DFT results

fcc Cu bicrystal with substitutional Au at its Σ5 (310)[001] symmetric tilt boundary, gold at an areal density of one atom per 0.20 nm² of interface, tensile loading normal to the interface at 0 K, transverse lattice held constant, 40-site bicrystal with a minimum width of 3.6 Å and interfaces 12 Å apart, strain based on the impurity-free bicrystal's length by r2SCAN -> distance between the Cu-Cu neighbours that the load stretches most (at 0% strain) 2.47 Å, radius of the largest void, to the nearest nucleus (at 0% strain) 2.0 Å